- Mg23 Ru1 Y6 (Fm3̄m): r²SCAN Re(ε) at 633 nm -14, ε2 at 633 nm 19
- BaGe2 (P-3m1): r²SCAN Re(ε) at 633 nm 10, ε2 at 633 nm 17
- Mo2 Pd1 Pt3 (Pmm2): r²SCAN Re(ε) at 633 nm 8.2, ε2 at 633 nm 36
- B4 Mo1 V1 (Immm): r²SCAN Re(ε) at 633 nm -18, ε2 at 633 nm 18